| formula | space group | system | functional | remark | result |
|---|---|---|---|---|---|
| MoS2 monolayer with S partially exchanged for F (1.4 × 10¹⁴ cm⁻²) | - | recoil ejection of Mo from the surface, out-of-plane outward kick to Mo, recoil energy 17.59 eV, surface bonds 5 Mo-S and 1 Mo-F, 1.58 Å below the highest atom, 1.40 nm² cell, T 0 K, one MD run | r2SCAN molecular dynamics | - | Mo restoring force (t = 95.71 fs) 2.96 eV/Å; Mo restoring force (t = 115.32 fs) 2.14 eV/Å; Mo restoring force (t = 144.74 fs) 1.71 eV/Å; Mo restoring force (t = 180.7 fs) 0.62 eV/Å; Mo restoring force (t = 226.47 fs) 0.43 eV/Å |
| Ta(NH3)Cp2 adsorbed on N-terminated ε-TaN(10-11) | - | - | rev-vdW-DF2 | - | Bader charge on the adsorbate (net) -1.05 e; ΔΦ upon adsorption (1 adsorbate per 1.96 nm²) -0.81 eV; maximum harmonic vibrational wavenumber of the adsorbate 3382 1/cm |
| a-HfO2/a-InGa3Zn2O8 stack | - | added F atom (bonded to 3 Hf at 2.20 to 2.31 Å; 2.1 Å into the amorphous HfO2 from the interface) at an O vacancy with added 2 F (charge +2; 1.5 Å into the amorphous HfO2 from the interface) in a stack | HSE06 ΔSCF | atoms' shifts narrowly missed their lab check; one small model of the interface; includes a wider rearrangement of the stack | core-level F 1s binding energy (on a scale that puts the mean O 1s line of the amorphous HfO2 at 531 eV, calibrated to one measured line of each element) 686.72 eV |
| post-reaction complex for the gas-phase ligand metathesis TaH3I2 + SiH4 → TaH4I + SiH3I | - | in the singlet electronic state | ωB97X-D3(BJ) | - | molar entropy at 298 K and 1 bar referenced to the isolated reactants -162.7 J/(mol K); additional inter-reactant Ta–Si bond distance 2.67 angstrom; MBO(Ta–Si) for the additional bond between reactants 1 and 2 0.42; additional inter-reactant Ta–H bond distance 1.99 angstrom; MBO(Ta–H) for the additional bond between reactants 1 and 2 0.26; Hirshfeld fragment charge (first reactant) -0.07 e |
| OH⁻-mediated Zr–O bond scission in the ZrO2 model cluster ZrF3-OZr(OH)3 in water | - | reactants plus 3 explicit H2O, etchant conc. 1 M, hydrolysis route | LC-ωPBE-D3(BJ)/SMD//B3LYP-D4 | this method missed its lab check; the metal has fewer neighbors than in many solids, so may react far more easily than its film; the metal may hold too few waters; ωB97M-V's barriers on metals are below measured ones; forms with a further bridge, which can be much lower, were left out | ΔG‡(25 °C, largest rise from reactants or any earlier minimum) 64.5 kJ mol⁻¹; lg(k/s⁻¹) per bond from Eyring theory at 25 °C and c(etchant) = 1 mol/L 1.5 |
| transition state of the gas-phase silylation Ir(hfac)(CO)2 + Si2H6 → Ir(SiH3)(CO)2 + SiH3OC(CF3)(CHC(CF3)(O)) | - | singlet path, step 2 of 2; hfac: hexafluoroacetylacetonate | ωB97X-D3(BJ) | - | Si-O internuclear distance for the bond formed in going from reactants to products 1.85 angstrom; Si-O Mayer bond order (bond formed by the reaction) 0.63 |
| strontium-doped HfO2 in the polar Pca2_1 phase, Sr on 6.25% of cation sites with compensating V_O on 3.12% of O sites | - | epitaxially strained to the (001) plane of the polar phase at +2% biaxial strain, in its own lowest-energy orientation, single Hf30Sr2O62 SQS | DFT-PBEsol | not checked against measurements | ΔE relative to the polar Pca2_1 film -17.9 meV per formula unit |
| H_i at the Si3N4/GaN interface for both polarities of GaN | - | z = 2.5 Å into the GaN from interface 2, GaN N face (000-1) against Si3N4, coordination 1 N (q = +1) and 2 Ga (q = -1) | TASK | one site in one model; a metastable level in HSE06; the H stays a proton, with its electrons on the stack's own atoms; the same calculation in HSE06 missed its lab check | defect transition level (0/-1) above EV of GaN 2.12 eV |
| clean (110) surface of GaAs | - | surface Ga atom (bonded to 3 As, and to N of the adsorbate; 0.3 Å below the adsorbate-free surface's top heavy atom; one of 2 alike) beside intact adsorbed Ti(NMe2)4, coverage = 0.74/nm2 | PBEsol ΔSCF on r2SCAN+rVV10 geometries | its lab check passed, but had no case like this; its calibration, in a metal, may not carry over | Ga 2p3/2 BE (vs. E_vac of the adsorbate-free surface, one-point calibration to experiment) 1121.57 eV |
| amorphous InGaZnO_x (In/Ga/Zn molar ratio 1/4/1) | - | Zn atom (bonded to 4 O at 1.88 to 1.97 Å), quenched structure 7, no defects | LAK on r2SCAN geometries | such values missed their lab check; a learned potential made the glass | ⁶⁷Zn quadrupolar coupling constant C_Q 15.1 MHz |
| α-cristobalite SiO2(101) with 4.9 single silanols per nm² | - | band of the bend of OH bonded to Si (mixed with the Si-O stretch of OH bonded to Si; 2 modes per cell) at the reacting site before the step O-SiMe3* + MgCp2 → O-Mg(C5H5)* + Si(C5H5)Me3 (earlier: SiMe3(NMe2) binds at O-H and loses NMe2 as HNMe2), 1.6 nm² cell | DFT-PBEsol | such values missed their lab check in r2SCAN+rVV10 | intensity-weighted mean harmonic frequency 885 1/cm |
| subsurface N interstitial in Si-terminated RhSi(011) with the MnP structure | - | axes b < a < c, N adlayer of 10.1 atoms/nm² (8 per cell), minimum-energy site ≤ 2.15 Å deep for the most weakly bound atom, with the rest left on the surface | rev-vdW-DF2 | this method missed its lab check on pure metals; a whole plane shifted sideways, so it may depend on the slab's size; in this small cell a structure with slid planes lies lower; reference state: metastable, as a structure with a displaced host atom lies over 1 eV lower | ΔE vs. N(ads) 0.01 eV |
| AlN(10-10), otherwise clean | - | reaction SiH2Cl2(g) + NH2* → NH(SiH2Cl)* + HCl(g) (exchange with a surface group; the two bonds swap partners) at a surface Al atom, next to one H-capped N atom, supercell area 1.23 nm² | r2SCAN+rVV10 | its k-points omit Γ, so the gap may be too wide; the reference surface relaxed to a lower form; the surface rearranged as it relaxed | E_HOMO (slab, vs. vacuum, before reaction) -5.12 eV; slab LUMO energy relative to vacuum before the reaction step -2.04 eV; top of the slab's occupied states referenced to vacuum after the step once any gaseous product has left -5.72 eV; vacuum-referenced LUMO level of the slab after the step and desorption of any gaseous product -2.46 eV |
| reaction Co(EtCp)2* + O* → Co(cyclo[C(CHCH3)CHCHCHCH])(EtCp)* + OH* on Co(0001) | - | - | rev-vdW-DF2 | this method puts whole depositions too far uphill; an adsorbate's ring lies on the surface, and has nearly left its metal | reaction energy relative to isolated adsorbed species, without coadsorbate interactions -0.64 eV |
| Si(111), with one F on each top Si atom | - | etch step (*Si)2SiF2 + Cl(g) → (*Si)SiClF2 + *Si• (Cl• breaking the Si-Si back bond; once the site has reacted with 1 F2), 1.15 nm² cell | HSE06-D3(BJ)//r2SCAN+rVV10 | not checked against measurements; an adsorbed atom starts beneath the surface; its electronic state is in doubt; without the halogen atom's spin-orbit coupling | reaction energy relative to the separated reactants -2.26 eV |
| 4H-SiC | P63mc | As on Si's site next to Si on C's site, 4H polytype, charge 0, spin 1/2, on the hexagonal site of C and the quasi-cubic site of Si, about Cs symmetry, nucleus: As with 3 C at 1.97 to 1.98 Å and 1 Si at 2.21 Å, part of the defect and with the most spin | DD-PBE0 on HSE06 geometries | this charge is never the stable one; the isotropic part lacks core polarization | ⁷⁵As isotropic hyperfine coupling constant a_iso 1346 MHz; axial hyperfine interaction parameter b for ⁷⁵As (where A∥ = a + 2b) 37.3 MHz |
| gas-phase ligand-exchange reaction RhCl3 + SiH(CH3)3 → RhHCl2 + SiCl(CH3)3 | - | - | PW6B95-D3(BJ)//ωB97X-D3(BJ) | not checked against measurements; a ground state's spin is unsure | singlet TS enthalpy relative to isolated reactants (T = 298 K) -126.9 kJ mol⁻¹ |
| OsAl | Pm-3m | free-standing 1.48 nm thick (110) film, 7-layer slab at 300 K, current in the [001] direction | RPBE on rescaled r2SCAN geometries | not checked against measurements | ballistic conductance per unit width at E − EF = -0.2 eV 22.4 G₀/nm; ballistic conductance per unit width at E − EF = -0.1 eV 22.2 G₀/nm; ballistic conductance per unit width at E − EF = +0.1 eV 20.8 G₀/nm; ballistic conductance per unit width at E − EF = +0.2 eV 19.0 G₀/nm |
| aqueous-phase reaction between HF and SiH2(NH2)2 forming SiHF(NH2)2 and H2 | - | pure water as a continuum only, non-dissociated solutes at 1 mol/L | ωB97M-V/C-PCM//B3LYP-D4 | checked against only a few measurements | reaction free energy at 25 °C -135.6 kJ mol⁻¹ |
| InGaZnO4 | P2/m | V_Ga–W_In pair, Ga and Zn ordered in rows, charge -1, spin 1/2, on the In site with 6 O at a mean 2.19 Å, about C1 symmetry, nucleus: In with 6 O at 2.12 to 2.26 Å, 3.34 Å from the atom with the most spin | r2SCAN on HSE06 geometries | sensitive to the k-mesh | quadrupolar coupling constant CQ of ¹¹⁵In 205 MHz; Voronoi spin population of the atom 0.016 electrons |
| gas-phase ion-pair formation e⁻ + Co(CO)2(NO)(thf) → Co(CO)(NO)(thf)⁻ (as loosely held pieces) + CO⁺ + e⁻ | - | thf: tetrahydrofuran | PBE0-D3(BJ)//ωB97X-D3(BJ) | not checked against measurements | Eth (thermochemical, 0 K) 14.32 eV |
| ZnTe | - | Ge_Zn, electrically neutral | DFT-r2SCAN | - | d_Ge–Te (4 nearest Te) 2.86 angstrom; k_stretch(Ge–Te) for the 4 nearest Te atoms 3.5 eV/Å² |
| fluorinated bixbyite In2O3(111), with 3.4 F per nm² | - | ligand transfer F* + Al(C2H5)3 → C2H5* + AlF(C2H5)2, which hands C2H5 to a top In atom (originally bonded to 3 O and 3 F), 1.78 nm² cell | r2SCAN+rVV10 | - | atomic charge of the reacting In atom at the transition state from Bader analysis 1.79 e; atomic charge of the reacting F atom at the transition state from Bader analysis -0.90 e; atomic charge of the reacting Al atom at the transition state from Bader analysis 2.41 e; atomic charge of the reacting C atom at the transition state from Bader analysis -0.54 e |
| monoclinic HfO2 | - | Y_Hf–La_Hf pair, charge -1, spin 1/2, about C1 symmetry, nucleus: O with 1 Hf at 2.06 Å, 1 O at 2.13 Å, 1 Y at 2.17 Å and 1 La at 2.30 Å, with the most spin | r2SCAN on HSE06 geometries | this charge is never the stable one; in a test radical the isotropic part was over 25% off the all-electron value | a_iso(¹⁷O) -77.8 MHz; anisotropic part b of the ¹⁷O hyperfine interaction (A∥ = a_iso + 2b) -83.4 MHz |